{"compound": "MnHf4N5", "space_group": "I4/m", "method": "r²SCAN", "magnitude of C_Q(Hf) [MHz]": 246, "highest-frequency Hf NQR line [MHz]": 51.9}
{"compound": "Na2NiBr4", "space_group": "Cmmm", "method": "r2SCAN+U+rVV10", "magnitude of C_Q(Ni) [MHz]": 3.95, "highest-frequency Ni NQR line [MHz]": 1.97}
{"compound": "Bi2NiO6Sc", "space_group": "Pc, No. 7", "method": "r2SCAN+U", "magnitude of C_Q(Sc) [MHz]": 8.57, "highest-frequency Sc NQR line [MHz]": 1.79}
{"compound": "CaF6Mo", "space_group": "C2/m, No. 12", "method": "r2SCAN+U", "magnitude of C_Q(Mo) [MHz]": 9.08, "highest-frequency Mo NQR line [MHz]": 2.72}
{"compound": "AsGeNi2Sr", "space_group": "I4mm, No. 107", "method": "r²SCAN", "magnitude of C_Q(Ni) [MHz]": 4.59, "highest-frequency Ni NQR line [MHz]": 2.44, "principal component of the electric field gradient at the germanium site [×10²¹ V/m²]": 12.3, "η_Q(Ge)": 0.00, "magnitude of C_Q(Ge) [MHz]": 58.1, "highest-frequency Ge NQR line [MHz]": 9.68}
{"compound": "C6H8MnN8O4", "space_group": "Pnnm", "method": "r2SCAN+rVV10", "magnitude of C_Q(O) [MHz]": 7.45, "highest-frequency O NQR line [MHz]": 2.13}
{"compound": "Pt2Sc2Zn", "space_group": "P4/mbm, No. 127", "method": "r²SCAN", "magnitude of C_Q(Zn) [MHz]": 22.1, "highest-frequency Zn NQR line [MHz]": 6.64}
{"compound": "Al2BBiO6", "space_group": "C2/c, No. 15", "method": "r²SCAN", "magnitude of C_Q(Al) [MHz]": 11.5, "highest-frequency Al NQR line [MHz]": 3.40, "principal component of the electric field gradient at the boron site [×10²¹ V/m²]": -0.21, "η_Q(B)": 0.35, "magnitude of C_Q(B) [MHz]": 0.208, "highest-frequency B NQR line [MHz]": 0.106}
{"compound": "Cu4S4Sc", "space_group": "I-42m, No. 121", "method": "r²SCAN", "magnitude of C_Q(S) [MHz]": 4.21, "highest-frequency S NQR line [MHz]": 2.11}
{"compound": "Pt9CuSb2", "space_group": "P4/mmm", "method": "r²SCAN", "magnitude of C_Q(Sb) [MHz]": 10.5, "highest-frequency Sb NQR line [MHz]": 3.15}
{"compound": "HfSc14Ti", "space_group": "Amm2, No. 38", "method": "r²SCAN", "magnitude of C_Q(Ti) [MHz]": 11.3, "highest-frequency Ti NQR line [MHz]": 2.24}
{"compound": "AcClO2Pb", "space_group": "I4mm, No. 107", "method": "r2SCAN+rVV10", "magnitude of C_Q(O) [MHz]": 2.69, "highest-frequency O NQR line [MHz]": 0.727, "principal component of the electric field gradient at the chlorine site [×10²¹ V/m²]": -2.60, "η_Q(Cl)": 0.00, "magnitude of C_Q(Cl) [MHz]": 5.15, "highest-frequency Cl NQR line [MHz]": 2.57}